Calculated properties

At the DFT (r2SCAN) level, Zr₂Te [P6₃/mmc] shows a G of 55 GPa and a tensile modulus of 139 GPa.